compound	symmetry	case	theory	remark	specific surface energy [J/m2]
C54 TiSi2	Fddd	(001) surface, 8.4 Å film	optB86b-vdW	doubtful: it includes the strain energy of another functional's geometry	2.2
orthorhombic PtNiGe2	Pmn2_1	(010) slab, 5.6 Å film	RPBE	doubtful: it includes the strain energy of another functional's geometry	1.2